| Crystal | Symmetry | Case | Theory | Remark | Result | experiment |
|---|---|---|---|---|---|---|
| Ga<sub>4</sub>Se<sub>3</sub>S | P6<sub>3</sub>mc, No. 186 | -2.4% biaxial strain in the (0001) plane | SevenNet-0+D3(BJ) (machine-learned potential) | - | minimum optical phonon frequency ω<sub>min</sub> at the Γ point (imaginary modes negative) 10.40 cm-1 | - |
| aluminum tetraoxycarbide (Al<sub>4</sub>CO<sub>4</sub>) | Cmc2<sub>1</sub>, No. 36 | -0.5% biaxial strain in the (001) plane | r2SCAN+D3(BJ)-ATM | - | minimum optical phonon frequency ω<sub>min</sub> at the Γ point (imaginary modes negative) 157.1 cm-1; average ε<sub>∞</sub> 3.138; zero-frequency electronic refractive index (directional average) 1.772 | unstrained Al4CO4 (orthorhombic): refractive index = 1.985 (at 589 nm, least principal value) |
| VTiSi<sub>2</sub> | Pmc2<sub>1</sub>, No. 26 | - | DFT (PBEsol) | - | minimum optical phonon frequency ω<sub>min</sub> at the Γ point (imaginary modes negative) 174.3 cm-1; total EPC strength λ 0.520; average distance an electron travels between collisions at room temperature 2.552 nm | - |
| La<sub>2</sub>SbTe | R3m, No. 160 | - | DFT (PBEsol) | - | minimum optical phonon frequency ω<sub>min</sub> at the Γ point (imaginary modes negative) 93.11 cm-1; phonon contribution to the basal-plane electrical resistivity at room temperature 52.23 μΩ cm; phonon resistivity ρ<sub>ph</sub> parallel to c at room temperature 93.13 μΩ cm; total EPC strength λ 0.346; average distance an electron travels between collisions at room temperature 4.329 nm | - |
| PdF2-type magnesium fluoride | - | at 8 GPa | r2SCAN meta-GGA | - | minimum optical phonon frequency ω<sub>min</sub> at the Γ point (imaginary modes negative) 119.8 cm-1; directionally averaged lattice thermal conductivity κ<sub>L</sub> at room temperature 13.84 W/m-K; directionally averaged lattice thermal conductivity at room temperature without isotope scattering 14.00 W/m-K | MgF2 (P42/mnm) at ambient pressure: thermal conductivity = 0.151 W/(cm K) (293 K) |
| BaCrF6 | R-3m | at 8 GPa | r2SCAN meta-GGA | doubtful: the run may have ended in a false, metastable or unconverged electronic or spin state | minimum optical phonon frequency ω<sub>min</sub> at the Γ point (imaginary modes negative) -669.9 cm-1 | - |
| SnSr<sub>2</sub> | Fm-3m, No. 225 | - | PET-MAD-S 1.6 (machine-learned potential) | - | minimum optical phonon frequency ω<sub>min</sub> at the Γ point (imaginary modes negative) 104.6 cm-1 | - |
| Nb<sub>2</sub>AsP | Pc, No. 7 | +1.8% shear strain between [100] and [010] | PET-OMat-S+D3(BJ) (machine-learned potential) | - | minimum optical phonon frequency ω<sub>min</sub> at the Γ point (imaginary modes negative) 137.6 cm-1 | - |
| CdTiSO6 | P312 | - | B3LYP | - | minimum optical phonon frequency ω<sub>min</sub> at the Γ point (imaginary modes negative) 93.23 cm-1 | - |
| SnGe<sub>2</sub>Se<sub>6</sub> | C2/m, No. 12 | - | r2SCAN+rVV10 | doubtful: it relaxed to a cell whose proportions differ from the given one's by over 8% | minimum optical phonon frequency ω<sub>min</sub> at the Γ point (imaginary modes negative) 51.75 cm-1 | - |
| ZnCuTiMg | F-43m, No. 216 | at 20 GPa | DFT (PBEsol) | - | minimum optical phonon frequency ω<sub>min</sub> at the Γ point (imaginary modes negative) 170.4 cm-1 | - |
| HfZrMoRh | F-43m | - | r2SCAN meta-GGA | - | minimum optical phonon frequency ω<sub>min</sub> at the Γ point (imaginary modes negative) 151.5 cm-1; total EPC strength λ 0.287; average distance an electron travels between collisions at room temperature 10.18 nm | - |
| Li<sub>2</sub>HOCl | P4mm, No. 99 | - | optB88-vdW | - | minimum optical phonon frequency ω<sub>min</sub> at the Γ point (imaginary modes negative) 146.7 cm-1 | - |
| GaIn<sub>2</sub>Cd<sub>3</sub>P<sub>3</sub>Se<sub>3</sub> | Cm, No. 8 | at 2 GPa | DFT (PBEsol) | - | minimum optical phonon frequency ω<sub>min</sub> at the Γ point (imaginary modes negative) 39.72 cm-1 | - |
| HfGe2 | Cmcm | +2% uniaxial strain along [001], other dimensions held | DFT (PBEsol) | - | minimum optical phonon frequency ω<sub>min</sub> at the Γ point (imaginary modes negative) 68.47 cm-1 | - |
| Ag<sub>3</sub>As<sub>11</sub> | Cm, No. 8 | -1% biaxial strain in the (001) plane | DFT (PBEsol) | - | minimum optical phonon frequency ω<sub>min</sub> at the Γ point (imaginary modes negative) 35.35 cm-1 | - |